DFT-r2SCAN predicts that tetragonal Ca2Cu3GaGe4 (P-4m2) has a states at the Fermi level per eV per atom of its element (Ca 3d) of 0.17, a states at the Fermi level per eV per atom of its element (Cu 3d) of 0.10, a states at the Fermi level per eV per atom of its element (Ga 4s) of 0.012, a states at the Fermi level per eV per atom of its element (Ga 4p) of 0.061, a states at the Fermi level per eV per atom of its element (Ge 4s) of 0.036 and a states at the Fermi level per eV per atom of its element (Ge 4p) of 0.30.
r2SCAN+rVV10 gives monoclinic Ca2GaBiP (P21/m) a mean Bader charge (Ca) of 1.42 e, a mean Bader charge (Ga) of -0.13 e, a mean Bader charge (Bi) of -1.02 e and a mean Bader charge (P) of -1.68 e.
DFT-r2SCAN gives orthorhombic Ni2GaSi3 (C2221) an absorption of a small sphere in water (400 to 700 nm) of 9.9 μm²/μm³ and an absorption of a small sphere in water (700 to 1350 nm) of 5.4 μm²/μm³.
DFT-r2SCAN gives Y2MnIr3Si4 (P-4m2) a mean Bader charge (Y) of 1.80 e, a mean Bader charge (Mn) of 0.49 e, a mean Bader charge (Ir) of -2.32 e and a mean Bader charge (Si) of 0.72 e.